InGa (Cmmm, #65)
functional: r2SCAN+D3(BJ)
near-Fermi-level density of states (DOS, window half-width ≈ 0.4 eV): 0.394 states/eV per atom
enthalpy of mixing ΔH_mix with respect to pure I4/mmm indium and I4/mmm gallium: 41.35 meV/atom

TiCr2 (Fd-3m, #227), substitutional yttrium on the chromium site, sublattice concentration 1/16
functional: PET-OMat-S (machine-learned potential)
energy of substitution: 3.60 eV

La4AlGa3 (C2/m)
functional: DFT-r2SCAN
E_f: -0.62 eV per atom

KIO2F2 (Pca21)
functional: DFT-HSE06
calculated energy gap: 5.98 eV

PdTl2F5 (P4/mmm, #123)
functional: vdW-DF
near-Fermi-level density of states (DOS, window half-width ≈ 0.4 eV): 0.122 states/eV per atom

MgZr (P4/nmm, #129)
functional: rev-vdW-DF2
near-Fermi-level density of states (DOS, window half-width ≈ 0.2 eV): 0.755 states/eV per atom
⟨v_F⟩: 3.417 10⁵ m/s

Bi4SeTe5 (C2/m, #12), (010) surface plane, 6.5 Å thick film
functional: DFT (LDA)
calculated energy gap: 0.00 eV

Ir3CoSi2 (Pmc2_1, #26), (110) surface plane, 10.4 Å thick film
functional: DFT-PBEsol
calculated energy gap: 0.00 eV

CaCuO2 (P4/mmm, #123), neutral lithium interstitial, 32-atom supercell, elemental reference states
functional: SOGGA11
remark: doubtful: it includes the strain energy of another functional's geometry
energy of formation: 0.06 eV

V3Cu (Cmmm)
functional: DFT-PBEsol
polycrystalline shear wave velocity: 2.845 km/s
Debye temperature Θ_D from the average sound velocity: 410.9 K

Nb6FeSn2 (P31m, #157), neutral missing niobium atom (13-fold site), 27-atom supercell, elemental reference states
functional: DFT-r2SCAN
energy of formation: 1.95 eV

Ti3WSi8 (C222), neutral Si vacancy (next to 5 Si, 4 Ti and 1 W), 24-atom cell, from the pure elements
functional: optB86b-vdW
remark: doubtful: it includes the strain energy of another functional's geometry
energy of formation: 1.99 eV

Ru2CoNiAl4 (I4/mmm, #139), (100) surface plane, 10.4 Å thick film
functional: DFT-HSE06
calculated energy gap: 0.00 eV

Ba2CoN2 (I4/mmm)
functional: DFT-PBEsol
near-Fermi-level density of states (DOS, window half-width ≈ 0.2 eV): 0.611 states/eV per atom
spin polarization near the Fermi level: 84.85 %
largest on-site spin moment: 0.786 μ_B
magnetocrystalline anisotropy energy (positive for an easy axis): 0.038 meV/atom
MAE per unit volume (positive for easy-axis anisotropy): 0.296 MJ/m³
atomic orbital magnetic moment (most magnetic element): -0.007 μ_B

monoclinic Y2O3 (C2/m)
functional: DFT (LDA)
remark: doubtful: it includes the strain energy of another functional's geometry
E_f: -4.04 eV per atom
lab value: Y2O3 (cubic, Ia-3): formation enthalpy = -455.4 kcal/mol (298 K)

WAl12 (Im-3), Cd substituting for W, 1 in 4
functional: r2SCAN+SOC
remark: doubtful: it includes the strain energy of another functional's geometry
energy of substitution: 2.21 eV

Ga3AlN2P2 (Amm2, #38), substitutional lead on the aluminum site, sublattice concentration 1/4
functional: DFT-HSE06
remark: doubtful: it includes the strain energy of another functional's geometry
energy of substitution: 3.69 eV

La2AgBi (P4/mmm), neutral Bi vacancy, 32-atom cell, from the pure elements
functional: DFT-PBEsol
energy of formation: 2.77 eV

In3AlP4 (I-42m, #121), neutral missing aluminum atom, 32-atom supercell, elemental reference states
functional: DFT-PBEsol
energy of formation: 4.74 eV

HfPtSe2Te2 (P-3m1, #164), neutral missing hafnium atom, 24-atom simulation cell
functional: HSE12
near-Fermi-level density of states (DOS, window half-width ≈ 0.4 eV): 0.292 states/eV per atom

CuO (P4_2/mmc, #131), substitutional bromine on the oxygen site, sublattice concentration 1/16
functional: DFT-PBEsol
energy of substitution: 2.52 eV

CuAl3 (I4/mmm, #139), substitutional mercury on the aluminum site (site 1 of 2), sublattice concentration 1/24
functional: DFT-r2SCAN
energy of substitution: 0.62 eV

Ir6NiGa5, (001) film, about 13 Å thick ({110} on the underlying cubic axes)
functional: DFT (LDA)
remark: doubtful
WF: 5.26 eV

Mg6Ir2Ag (P-3m1, #164), (11-20) surface plane, 6.8 Å thick film
functional: DFT-HSE06
remark: doubtful: it includes the strain energy of another functional's geometry
surface energy per unit area: 1.13 J/m^2

CaRuGa2 (R-3m, #166), (11-20) surface plane, 4.2 Å thick film
functional: DFT-HSE06
WF: 2.88 eV

TiTaCo2Al4 (P4mm, #99)
functional: DFT-r2SCAN
calculated energy gap: 0.00 eV

TiPt3Si6 (P3m1, #156), (11-20) surface plane, 5.7 Å thick film
functional: DFT-r2SCAN
nearest-neighbor distance averaged over all atoms: 2.410 Å
film thickness (nucleus to nucleus): 4.626 Å
minimum interatomic distance: 2.315 Å

MgNiP (P4/nmm, #129), (100) surface plane, 9.4 Å thick film
functional: DFT-r2SCAN
surface energy per unit area: 1.17 J/m^2

Hf5Mo5Ge6 (P321, #150), neutral missing molybdenum atom (13-fold site), 32-atom simulation cell
functional: DFT-r2SCAN
average outward relaxation of the first-neighbor shell around the defect: -0.008 Å
largest atomic shift in the host crystal: 0.137 Å

Cu3In (I4/mmm), Au substituting for Cu (site 2 of 2), 1 in 24
functional: DFT-PBEsol
energy of substitution: -0.19 eV

Zr2Ti2CrN5 (I4/mmm, #139), (110) surface plane, 6.6 Å thick film
functional: DFT-r2SCAN
nearest-neighbor distance averaged over all atoms: 2.106 Å
film thickness (nucleus to nucleus): 4.597 Å
minimum interatomic distance: 1.976 Å

HfZrRuRh (F-43m, #216), (110) surface plane, 9.1 Å thick film
functional: DFT-r2SCAN
WF: 4.19 eV